Within DFT-PBE, rhombohedral potassium lithium tantalum oxide KLiTa<sub>2</sub>O<sub>6</sub> (R32) (at 2 GPa) is found to have a computed lowest direct bandgap of 2.673 eV.
trigonal WSSe (P3m1) was studied in rev-vdW-DF2, where its hole conductivity effective mass (directional harmonic mean) equals 0.946 m_0.
monoclinic Al<sub>7</sub>P<sub>3</sub>As<sub>4</sub> (C2) was studied in DFT-PBE (remark: doubtful), where its electron effective mass m* equals 0.32 m_0.
monoclinic Zn<sub>5</sub>S<sub>4</sub>Se (Cm) was studied in DFT-PBEsol, where its ⟨d<sub>NN</sub>⟩ (Zn site, 4-fold coordination) equals 2.346 angstrom.
trigonal Mo<sub>4</sub>SeTe<sub>7</sub> (P3m1) (+1.5% biaxial strain in the (0001) plane, other dimensions held) was studied in HSE06@PBE, where its computed band-gap energy equals 0.73 eV.
Within PET-OMAD-S (machine-learned potential), WMoN2 (Pmm2) (+3% biaxial strain in the (001) plane) is found to have a volume per atom of 10.4 Å³ per atom.
tetragonal cadmium mercury phosphide Cd<sub>3</sub>Hg<sub>3</sub>P<sub>4</sub> (P-42m) was studied in DFT-PBEsol, where its computed band-gap energy equals 0.00 eV.
Within DFT-PBEsol, trigonal sodium lithium titanium oxide NaLiTi<sub>4</sub>O<sub>6</sub> (P-3m1) is found to have a near-Fermi-level density of states (DOS, window half-width ≈ 0.4 eV) of 0.340 states/eV per atom.
tetragonal platinum indium telluride Pt<sub>8</sub>In<sub>2</sub>Te (P4/mmm) (-1.5% biaxial strain in the (001) plane) was studied in DFT-PBE, where its near-Fermi-level density of states (DOS, window half-width ≈ 0.4 eV) equals 0.424 states/eV per atom.
Within DFT-PBE, trigonal K<sub>2</sub>Sn<sub>2</sub>CS (P3m1) (+4.5% shear strain between [1-100] and [0001]) is found to have a computed band-gap energy of 0.00 eV.
Within optB88-vdW, Pb3Si3CGe5 (P3m1) (on the lattice of Sn3Si3CGe5) is found to have a computed band-gap energy of 0.00 eV.
rhombohedral titanium tantalum carbide TiTaC<sub>2</sub> (R-3m) was studied in DFT-PBEsol, where its near-Fermi-level density of states (DOS, window half-width ≈ 0.2 eV) equals 0.295 states/eV per atom and its average Fermi velocity equals 6.767 10⁵ m/s.
Within DFT-PBEsol, hexagonal titanium indium carbide Ti<sub>2</sub>InC (P6<sub>3</sub>/mmc) (+1.5% uniaxial strain along [11-20]) is found to have a near-Fermi-level density of states (DOS, window half-width ≈ 0.2 eV) of 0.311 states/eV per atom, an E<sub>strained</sub> − E<sub>unstrained</sub> of 2.706 meV atom⁻¹ and a σ (uniaxial, tension positive) of 4.005 GPa.
Within SevenNet-l3i5+D3(BJ) (machine-learned potential), rhombohedral Cd<sub>2</sub>SnGeO<sub>6</sub> (R3) is found to have a formation energy from the elements of -1.46 eV/atom.
Ba2ZrPbO6 (P4/mmm) (+0.5% biaxial strain in the (110) plane) was studied in HSE06@PBE (remark: doubtful: the step to a band edge, which was taken from another method's bands, may not hold here), where its computed band-gap energy equals 2.61 eV.
Within DFT-PBE, hexagonal chromium molybdenum nitride CrMoN<sub>2</sub> (P6<sub>3</sub>/mmc) (remark: doubtful) is found to have a formation energy from the elements of -0.43 eV/atom.